First-principles data

Compound	Space group	Case	Method	Remark	Substitution energy [eV]
orthorhombic copper germanate	Pmma, orthorhombic	Pt on the Cu site, 1 out of 6	r2SCAN+rVV10	not the ground state	1.48
2H-YCuO2	P63/mmc	Pb substituting for Cu, 1 in 8	PBEsol	-	1.54
rhombohedral LiSr3IrO6	R-3c, rhombohedral	La on the Sr site, 1 out of 12	HSE06	doubtful: the cells may differ in a second way, such as a distortion that only some of them made, so their differences needn't come from the stated change	-2.65
tetragonal NaAgIn2Te4	I-4, tetragonal	Cd on the Ag site, 1 out of 4	r2SCAN+rVV10+SOC	doubtful: it includes the strain energy of another functional's geometry	0.21
trigonal molybdenum mononitride	P3m1, trigonal	vanadium on the Mo site, 1 out of 18	r2SCAN	-	-2.04
monoclinic ordered In2S1.5SeTe0.5	Cm, monoclinic	As on the Se site (site 1 of 2), 1 out of 6	r2SCAN	doubtful: it includes the strain energy of another functional's geometry	1.82
tetragonal VNi	P4/nmm, tetragonal	Au on the Ni site, 1 out of 16	AM05	doubtful: it includes the strain energy of another functional's geometry	0.69
tetragonal MgRh2NiC	P4/mmm, tetragonal	Ru on the Rh site, 1 out of 12	r2SCAN	-	0.72
rhombohedral ordered Sn0.25Si0.25Ge0.5	R3m, rhombohedral	Sc on the Sn site (site 2 of 2), 1 out of 8	PBEsol	-	0.50
tetragonal LaRhPdGa2	I-4m2, tetragonal	Li on the Pd site, 1 out of 5	PBEsol	-	1.24
trigonal ScNi2P2	P-3m1, trigonal	Zr on the Sc site, 1 out of 6	r2SCAN	-	-0.07
hexagonal Ti3Ir2Ge3	P-62m, hexagonal	Ga on the Ge site, 1 out of 9	LDA	doubtful: it includes the strain energy of another functional's geometry	0.05
Ti3Pd5	P4/mmm	Hf substituting for Pd (next to 9 Pd and 5 Ti), 1 in 20	r2SCAN+SOC	doubtful: it includes the strain energy of another functional's geometry	1.69
cubic VCo3	Pm-3m, cubic	Ni on the Co site, 1 out of 24	r2SCAN	-	-0.20
triclinic MgP2H10O10	P-1, triclinic	Ge on the P site, 1 out of 4	optB88-vdW	doubtful: it includes the strain energy of another functional's geometry	3.66
trigonal SrPtIn	P31m, trigonal	Pb on the In site, 1 out of 9	OFR2	doubtful: it includes the strain energy of another functional's geometry	0.23